First-principles data

With LDA, we obtain for co-substituted antipolar Pbca-Hf0.5Zr0.5O2 with La at a cation fraction of 3.12% and F at an anion fraction of 1.56% (cell and ions relaxed to zero stress, single Zr16Hf15LaO63F SQS cell) (remark: not checked against measurements) a computed band gap (counting any defect levels) of 3.9 eV. Calculations on B absorbed interstitially just under the (100) surface of Mo (1.3 B atoms/nm², lowest-energy site within 2.15 Å below the surface) with rev-vdW-DF2 (remark: a host atom moved far off its site; metastable, as a structure with a displaced host atom lies lower) yield a largest displacement of a host atom of 1.49 Å and a strain energy of the host lattice of 1.61 eV. Calculations on interstitial O in amorphous In2O3 (at a site where it rests at charge 0 as a peroxide ion, with O bonded to In at 2.12 Å, In at 2.20 Å, and O bonded to In at 2.17 Å, In at 2.21 Å) with r²SCAN (remark: a learned potential made the glass; not checked against measurements, and a related check on crystals missed; one site in one model; includes a lasting rearrangement of the glass) yield a transition level above valence band (0/-2) of 0.29 eV. Calculations on the reaction O-H* + Si(NMe2)4 → O-Si(NMe2)3* + HNMe2 (first ligand exchange) on (101) face of α-cristobalite (SiO2) bearing 4.9 single silanols (≡Si–OH) per square nanometre (slab area 1.63 nm² per cell) with rev-vdW-DF2//r²SCAN+rVV10 (remark: r2SCAN+rVV10 missed its lab check on barriers) yield an activation barrier (from the adsorbed state) of 0.75 eV, a transition-state energy (relative to the separated reactants) of -0.15 eV, a reverse barrier (from the adsorbed products) of 1.32 eV and an overall barrier (largest rise from any state to a later one, desorption included) of 0.75 eV. Calculations on OH adsorbed on the (211) face of rhodium after preadsorption of 1.7 C5H4CH3 groups per nm² (cell cross-section 1.78 nm^2) with RPBE//rev-vdW-DF2 (remark: the same calculation in rev-vdW-DF2 missed its lab check on clean surfaces; the layer has a lower arrangement that the search missed) yield a formation energy (against H2O(g) and H2(g)) of -0.27 eV. With LAK on r²SCAN geometries, we obtain for an O atom (bonded to 1 In and 2 Zn; 3.61 Å from the defect) at interstitial H (charge +1; as a hydroxyl; nearest metals Zn at 2.4 Å, Zn at 2.5 Å, Zn at 2.6 Å, Ga at 2.9 Å and Zn at 3.2 Å) in amorphous multicomponent oxide with In, Ga and Zn cations in a mole ratio of 2:1:3 (remark: such values missed their lab check; a learned potential made the glass; includes a lasting rearrangement of the glass) a quadrupole coupling C_Q of ¹⁷O of -3.24 MHz. With PBEsol on HSE06 geometries, we obtain for a platinum interstitial defect (Pt_i) in gallium arsenide (GaAs) (charge +1, spin 1/2, about C1 symmetry, nucleus: Ga with 4 As at 2.41 to 2.75 Å and 1 Pt at 2.49 Å, 2.75 Å from the atom with the most spin) a net spin on the atom (in its Voronoi cell) of 0.011 electrons. With PBEsol, we obtain for the band of the symmetric C-H stretch of CH3 bonded to C (2 modes per cell) at the reacting site before the step O-SiH2(NEt2)* + H2O → O-SiH2(OH)* + HNEt2 (earlier: SiH2(NEt2)2 binds at O-H and loses NEt2 as HNEt2) on a-InGaZnO4 terminated by OH at an areal density of 6.9 nm⁻² (supercell cross-section 1.2 nm²) (remark: not checked against measurements; one small patch, and a learned potential made the glass) an infrared intensity (per cell, field normal to the surface) of 10 km/mol. With ωB97M-V/C-PCM//B3LYP-D4, we obtain for the Si-Si bond oxidation of SiH(OSiH3)(SiH3)-SiH3 (cluster model of silicon's native oxide) by H2O2 with NH3 in aqueous solution (multi-step oxidation pathway, 3 extra explicit waters, 1 mol L⁻¹ pre-associated etchant) (remark: this method missed its lab check) a Gibbs energy barrier at 25 °C (largest rise from the reactants or any minimum reached first) of 55.9 kJ/mol and a log10 of the Eyring rate per bond in s⁻¹ (25 °C, 1 mol/L of preassociated etchant) of 3.0. Calculations on Hf on Al's site next to Li on Al's site in wurtzite AlN (space group P63mc) (charge 0, spin 1/2, about C1 symmetry, nucleus: N with 4 Al at 1.88 to 1.90 Å, 2.89 Å from the atom with the most spin) with HSE06 yield an isotropic ¹⁴N hyperfine coupling a of 3.64 MHz, an axial ¹⁴N hyperfine coupling b (A∥ = a + 2b) of 2.75 MHz, a quadrupole coupling eQVzz/h of ¹⁴N of 0.13 MHz, a field-gradient asymmetry η of 0.63, a net spin on the atom (in its Voronoi cell) of 0.047 electrons and a net s spin on the atom (in its PAW sphere) of 0.002 electrons. Calculations on the etch step F2(g) → F (on a further H) + F (on the site's own Si), with the surface's Si-Si (the named bond) and Si-H parted, which frees HF, with the surface's Si-Si formed (the first reaction of F2 near the Si-Si back bond of (*Si)(*SiH)2SiF) on Si(110) with a monolayer of H (one on each outermost Si atom) (supercell cross-section 1.25 nm²) with r²SCAN+rVV10 yield a change in the cell's outward dipole (with the products adsorbed, from the surface before the step) of -0.14 e Å. With HSE06, we obtain for a nitrogen interstitial defect (N_i) in orthorhombic antimony triselenide (space group Pnma, No. 62) a distance from the N atom to its nearest neighbour, Se (charge +3) of 1.84 Å, a distance from the N atom to its nearest neighbour, Se (charge +1) of 1.83 Å, a distance from the N atom to its nearest neighbour, Se (charge -1) of 1.87 Å and a distance from the N atom to its nearest neighbour, Sb (charge -3) of 2.03 Å. With HSE06 on r²SCAN geometries, we obtain for InGaZnO4 (space group R3m) doped with 1.4×10²¹ cm⁻³ Re on 11.1% of the Zn sites (crystal with Ga and Zn in different layers, neutral dopants repeated periodically, lattice constants of the undoped crystal (r2SCAN), site symmetry 1, SOC excluded) (remark: not checked against measurements; another form is close in energy, and other methods may prefer it) a computed mean energy of the second-lowest majority-spin Re d level in the gap (above the valence band edge) of 1.51 eV, a computed bottom of the second-lowest majority-spin Re d level in the gap (above the valence band edge) of 1.50 eV, a computed top of the second-lowest majority-spin Re d level in the gap (above the valence band edge) of 1.52 eV, a filling of the second-lowest majority-spin Re d level in the gap of 100 % and a share on Re of the second-lowest majority-spin Re d level in the gap of 67 %. Calculations on an O atom (neighbours Ga at 1.83 Å (which has 4 O), Ga at 1.84 Å (4 O), Zn at 1.95 Å (4 O), Zn at 2.33 Å (5 O)) in amorphous Ga-Zn oxide (Ga:Zn = 1:1) (defect-free, quenched sample 6, 1 eV broadening, energy scale calibrated to ZnO's measured peak) with r²SCAN with half a core hole (remark: such values missed their lab check; a learned potential made the glass) yield an onset of the O K-edge absorption (where the cross-section reaches 0.25 Mb) of 533.10 eV, a centroid of the O K-edge absorption (over 528 to 548 eV) of 539.56 eV, a peak energy of the O K-edge absorption (1st of 2 peaks) of 537.6 eV and a peak energy of the O K-edge absorption (2nd of 2 peaks) of 542.3 eV. Calculations on a top Ga atom (originally bonded to 5 F) carrying 1 en (en = ethylenediamine) on GaF3(01-12) surface at its five-coordinated site (2.01 nm^2 surface supercell) with r²SCAN+rVV10 yield a Bader charge of the Ga atom of 2.16 e, a total Bader charge of the ligands of 0.40 e, an outward displacement of the Ga atom of 0.20 Å, a length of the Ga atom's shortest bond to the surface of 1.90 Å and a number of the Ga atom's remaining bonds to the surface of 5. With DD-r²SCAN, we obtain for a substitutional magnesium impurity complexed with a substitutional beryllium impurity (MgC–BeC) in cubic diamond (carbon) (lowest-energy configuration for each charge state) a lowest principal value of the elastic dipole (positive if it expands the crystal) (charge -2, Fermi level at the valence band top) of 17.0 eV, a middle principal value of the elastic dipole (positive if it expands the crystal) (charge -2, Fermi level at the valence band top) of 41.0 eV and a highest principal value of the elastic dipole (positive if it expands the crystal) (charge -2, Fermi level at the valence band top) of 41.0 eV. Calculations on the Pt(111)/Pca2_1-Hf0.5Zr0.5O2(111)/Pt(111) junction in short circuit (6 cation planes thick, ordered alloy, fcc Pt strained to fit the film, abrupt single-domain model, polarization counted from cubic fluorite, with 1/2 O removed for each outermost cation at its top interface, polarized toward the top interface) with TASK on r²SCAN+rVV10 geometries (remark: the same calculation in HSE06 missed its lab check; an electrode reconstructed) yield an electron barrier (interface that the polarization points away from) of 2.86 eV, an electron barrier (interface that the polarization points toward) of 2.56 eV, a hole barrier (interface that the polarization points away from) of 2.46 eV and a hole barrier (interface that the polarization points toward) of 2.76 eV. Calculations on the fragmentation of surface-bound SiH3N(CH3)2 into N(CH3)2 and SiH3 adsorbates on Si-terminated CoSi2(111) after preadsorption of 5.4 × 10¹⁴ Co atoms/cm² (cell cross-section 1.12 nm^2) with harmonic transition-state theory on rev-vdW-DF2 (remark: this method missed its lab check on clean surfaces' barriers; may be too fast, as any rise to the separated fragments isn't counted) yield a log10 of the reaction probability per collision from the gas (300 °C) of 0.0. With r²SCAN+rVV10, we obtain for tetragonal (P42/nmc) HfO2 with Se on 3.12% of the anion sites (supercell of Hf32O62Se2, σ_ij = 0 for all components) (remark: the tetragonal cell is distorted, and is tetragonal only on average) a density of 10.350 g/cm³ and an effective polar phonon frequency of 231 cm-1. Calculations on nitrogen incorporated on the oxygen sublattice (NO) in cubic yttria (space group Ia-3, No. 206) (spin-polarized, total moment 1 μB at charge state 0 and 0 μB at charge state -1) with HISS + one-dimensional multiphonon theory with HSE06 coupling (remark: the host also self-traps holes; other routes probably dominate; such values missed their lab check badly, and real capture can be far faster) yield a direct multiphonon capture cross-section at 300 K (hole capture at charge -1) of 2.2e-23 cm². With HSE06, we obtain for the O vacancy in Ti3AlC(001)/m-HfO2(001)/Ti3AlC(001) (4.3 angstrom from the electrode's outer atomic plane at interface no. 2, inside monoclinic HfO2, bonding partners 4 Hf, 7.5×10¹³ per square centimetre) (remark: one site in one model; includes a false magnetism of the electrode) a shortest distance across the vacancy, Hf-Hf of 3.38 Å. Calculations on hydrolytic cleavage of the silicon–oxygen bond of the SiO2 model compound SiF3-OSi(OSiH3)3 facilitated by aqueous H3PO4 (plus 3 explicit H2O, etchant conc. 1 M, proceeding associatively) with ωB97M-V/C-PCM//B3LYP-D4 (remark: this method missed its lab check; in ωB97M-V/SMD it lies below a neighboring minimum, so is no barrier from that side) yield a Gibbs energy of the third transition state relative to the separated reactants (2 H transfers, 25 °C) of 29.1 kJ/mol. Calculations on the in-layer Mo interstitial in free-standing MoSi2N4 monolayer with HSE06 (remark: the same atoms are lower as another defect; such sites, shapes and spins missed their lab check) yield a net spin moment (charge +2) of 0.0 μB, a net spin moment (charge +1) of 1 μB, a net spin moment (charge 0) of 0.0 μB and a net spin moment (charge -1) of 1 μB. Calculations on a C atom (in C2H6N; bonded to 3 H and N; one of 2 alike) of the adsorbed product of the step SiMe3* → SiMe2* + Me* (earlier: SiMe3(NMe2) dissociates at its bond to NMe2) on bare Pt(111) surface (areal coverage of 0.94 per square nanometer) with r²SCAN+rVV10 (remark: the program warned about the relaxation's electronic state; the product may have lower forms) yield a shortest bond length C-H of 1.09 Å, a longest bond length C-H of 1.10 Å, a bond length C-N of 1.47 Å and a height above the adsorbate-free surface's top heavy atom of 2.7 Å. With HSE06 on r²SCAN+rVV10 geometries, we obtain for the 6-cation-layer CeO2(100) slab (fluorite, Fm-3m) in vacuum (O-to-N exchange at 3:2, 1× per face per 29 Å² cell) (remark: not checked against measurements; the k-mesh can miss a band edge) an electron affinity (from the bulk band edge, mean of both faces) of 2.70 eV. Calculations on the etch step *NH + HBr(g) → Br (on 3 Mo) + *NH-H (HBr splitting its H-Br bond; once the site has reacted with 1 HBr) on clean (001) facet of β-Mo2N (1.44 nm^2 surface supercell) with transition-state theory on RPBE//r²SCAN+rVV10 (remark: not checked against measurements; a barrierless path may exist; a higher saddle may lie on the way; a lower path may exist; its electronic state is in doubt; r2SCAN+rVV10's magnetism here may be an artefact; the saddle covers only a later part of the step; the surface is metastable, as it has a lower form) yield a log10 of the rate constant of crossing the barrier in s⁻¹ (from the start of the path, 25 °C) of -11.2, a log10 of the rate constant of crossing the barrier in s⁻¹ (from the start of the path, 250 °C) of -0.8 and a log10 of the rate constant of crossing the barrier in s⁻¹ (from the start of the path, 600 °C) of 4.8. Calculations on an ordered substitutional alloy with Si occupying 1/16 of the Ru sites in ruthenium (Ru) (space group P6_3/mmc, No. 194) (P-6m2 Ru15Si cell, zero net charge, [0001] tensile loading, transverse and shear stresses relaxed) with RPBE (remark: not checked against measurements; earlier instabilities weren't tested; the pure host has one before its peak) yield an ideal tensile strength (first peak of the true stress) of 32.4 GPa, an engineering tensile strain at the peak stress of 11.3 % and a change in the ideal tensile strength from the pure host's of -18.6 %. Calculations on tellurium incorporated on the oxygen sublattice (TeO) in zinc oxide (ZnO) (spin-polarized, total moment 0 μB at charge state +6 and 1 μB at charge state +5) with DD-r²SCAN (remark: the same atoms are lower as another defect; it has rearranged away from the named sites; one charge is never the lowest (negative U); an unsure charge correction; one vibration describes it poorly; from an extrapolated curve; such values missed their lab check) yield a Huang Rhys factor (charge +5, from the geometry of charge +6) of 120. Calculations on one additional O atom incorporated in an amorphous Ru72B28 matrix (single structural model, most stable position, neighboring ruthenium atoms at 2.02, 2.06, 2.08 and 2.24 Å, no zero-point correction) with PBEsol on rescaled r²SCAN geometries (remark: not checked against measurements; a most stable site has a host atom moved to another place, and a lower one may have been missed; a learned potential made the glass) yield a solution energy at the most stable site (per atom, from triplet O2 gas) of -0.87 eV. Calculations on lithium and silicon co-doped zinc blende GaN, 8.33 at.% Li and 16.7 at.% Si on the cation sublattice (cell and ions relaxed to zero stress, single Ga36Si8Li4N48 SQS cell) with LDA (remark: not checked against measurements) yield a lattice constant a of 4.402 Å. With harmonic transition-state theory on r²SCAN+rVV10//rev-vdW-DF2, we obtain for SiHCl3(ads) → SiHCl2(ads) + Cl(ads) on tetragonal MoSi2(112) (Si termination, Cl precoverage 8.1 nm⁻²) (cell cross-section 1.24 nm^2) (remark: the same calculation in rev-vdW-DF2 missed its lab check on clean surfaces' barriers; the layer has a lower arrangement that the search missed; the surface itself rearranges; the layer rearranges into a higher form than its reference, and a lower one may exist; may include a further rebuilding of the surface) a log10 of the reaction probability per collision from the gas (300 °C, if the layer doesn't block it) of -27.3. Calculations on a 3-atom Sn cluster on monolayer MoSe2 (unreacted with the surface) with r²SCAN+rVV10 (remark: this method missed its lab check) yield an energy of the heaped or upright form less the flat-lying form of 0.31 eV.